Formula, Symmetry, Case, Functional, Remark, Strain-induced change in total energy [meV atom⁻¹], Mean in-plane normal stress in the tension-positive convention [GPa]
ordered GeS₀.₅Te₀.₅, #160, "biaxial ε∥ = -1.5%, (0001) plane", DFT (PBEsol), -, 3.885, -1.776
V₆Cu₃Ag, #38, "biaxial ε∥ = +2%, (100) plane", SevenNet-0 (machine-learned potential), doubtful: it relaxed to a cell whose proportions differ from the given one's by over 8%, 6.882, 3.832